Calculated properties

DFT (r2SCAN) predicts that LaYS$_2$F$_2$ [#99] has a n (E ⊥ c) of 2.382 and a refractive index n$_c$ (E ∥ c) of 2.119.
DFT (r2SCAN) gives AgAlSiSe$_4$ [#82] a n (E ⊥ c) of 2.536 and a refractive index n$_c$ (E ∥ c) of 2.490.
r2SCAN and r2SCAN+rVV10 predicts that GeTe2 [I-42d] has a n (E ⊥ c) of 3.255 and a refractive index n$_c$ (E ∥ c) of 3.390.
DFT (r2SCAN) gives Sr$_4$O(SeO$_3$)Se$_2$ [#6] a n for E ∥ (θ = 19° from z, φ = 0° from x) of 2.009, a n for E ∥ (θ = 71° from z, φ = 180° from x) of 2.049 and a refractive index for polarisation parallel to the b-axis of 2.076.
DFT (r2SCAN) gives silicon monotelluride (SiTe) [#36] a refractive index n$_a$ (E ∥ a) of 3.458, a refractive index for polarisation parallel to the b-axis of 2.995 and a refractive index n$_c$ (E ∥ c) of 3.333.
DFT (r2SCAN) predicts that Mg$_3$B$_7$O$_{13}$F boracite has a n (E ⊥ c) of 1.611 and a refractive index n$_c$ (E ∥ c) of 1.585.
DFT (r2SCAN) gives LiZnPO$_4$·H$_2$O [#33] a refractive index n$_a$ (E ∥ a) of 1.562, a refractive index for polarisation parallel to the b-axis of 1.556 and a refractive index n$_c$ (E ∥ c) of 1.584.
DFT (r2SCAN) predicts that MgInAlTe$_4$ [#82] has a n (E ⊥ c) of 2.655 and a refractive index n$_c$ (E ∥ c) of 2.671.
r2SCAN and r2SCAN+rVV10 predicts that Sr$_2$MgP$_2$ [#36] has a refractive index n$_a$ (E ∥ a) of 2.635, a refractive index for polarisation parallel to the b-axis of 2.588 and a refractive index n$_c$ (E ∥ c) of 2.642.
DFT (r2SCAN) predicts that Sr$_4$LaO(BO$_3$)$_3$ [#8] has a n for E ∥ (θ = 29° from z, φ = 180° from x) of 1.714, a refractive index for polarisation parallel to the b-axis of 1.736 and a n for E ∥ (θ = 61° from z, φ = 0° from x) of 1.743.
r2SCAN and r2SCAN+rVV10 gives Mg$_3$GeTe$_4$ [#121] a n (E ⊥ c) of 2.577 and a refractive index n$_c$ (E ∥ c) of 2.520.
DFT (r2SCAN) gives strontium zinc oxysulfide (SrZnOS) [#186] a n (E ⊥ c) of 2.152 and a refractive index n$_c$ (E ∥ c) of 1.975.
DFT (r2SCAN) predicts that AgGaTeS [#9] has a n for E ∥ (θ = 44° from z, φ = 180° from x) of 2.796, a refractive index for polarisation parallel to the b-axis of 2.850 and a n for E ∥ (θ = 46° from z, φ = 0° from x) of 2.882.
DFT (r2SCAN) gives Ca$_2$MgSb$_2$ [#36] a refractive index n$_a$ (E ∥ a) of 3.048, a refractive index for polarisation parallel to the b-axis of 3.060 and a refractive index n$_c$ (E ∥ c) of 3.009.
r2SCAN and r2SCAN+rVV10 predicts that Ca2Bi10O17 [P1] has a n for E ∥ (θ = 15° from z, φ = 151° from x) of 2.204, a n for E ∥ (θ = 75° from z, φ = −19° from x) of 2.353 and a n for E ∥ (θ = 87° from z, φ = −109° from x) of 2.409.
r2SCAN and r2SCAN+rVV10 predicts that SiTe2 [I-42d] has a n (E ⊥ c) of 2.861 and a refractive index n$_c$ (E ∥ c) of 2.837.
r2SCAN and r2SCAN+rVV10 gives ZnGa$_2$TeSe$_3$ [#1] a n for E ∥ (θ = 77° from z, φ = −36° from x) of 2.702, a n for E ∥ (θ = 58° from z, φ = 62° from x) of 2.709 and a n for E ∥ (θ = 35° from z, φ = −145° from x) of 2.762.
DFT (r2SCAN) gives BeSiAsP [#24] a refractive index n$_a$ (E ∥ a) of 3.023, a refractive index for polarisation parallel to the b-axis of 3.017 and a refractive index n$_c$ (E ∥ c) of 3.038.
DFT (r2SCAN) predicts that Ca$_2$ScGaS$_5$ [#36] has a refractive index n$_a$ (E ∥ a) of 2.451, a refractive index for polarisation parallel to the b-axis of 2.368 and a refractive index n$_c$ (E ∥ c) of 2.379.
DFT (r2SCAN) gives calcium yttrium oxoborate (Ca$_4$YO(BO$_3$)$_3$) [#8] a n for E ∥ (θ = 26° from z, φ = 180° from x) of 1.716, a refractive index for polarisation parallel to the b-axis of 1.745 and a n for E ∥ (θ = 64° from z, φ = 0° from x) of 1.753. Experiment gives Ca4YO(BO3)3 (Cm) a refractive index of 1.6844 (single crystal, at 1061 nm, least principal value, Nd-doped).
DFT (r2SCAN) predicts that ZnBe$_2$Te$_3$ [#9] has a n for E ∥ (θ = 37° from z, φ = 180° from x) of 2.676, a refractive index for polarisation parallel to the b-axis of 2.689 and a n for E ∥ (θ = 53° from z, φ = 0° from x) of 2.695.
DFT (r2SCAN) predicts that sodium aluminum dioxide (NaAlO$_2$) [#33] has a refractive index n$_a$ (E ∥ a) of 1.585, a refractive index for polarisation parallel to the b-axis of 1.570 and a refractive index n$_c$ (E ∥ c) of 1.582. In the lab, it shows a refractive index of 1.566 (at 589 nm).
DFT (r2SCAN) predicts that high-pressure orthorhombic iron tetraphosphide has a refractive index n$_a$ (E ∥ a) of 4.234, a refractive index for polarisation parallel to the b-axis of 4.029 and a refractive index n$_c$ (E ∥ c) of 4.193.
DFT (r2SCAN) predicts that Ba$_2$(NO$_3$)(OH)$_3$ [#189] has a n (E ⊥ c) of 1.673 and a refractive index n$_c$ (E ∥ c) of 1.626.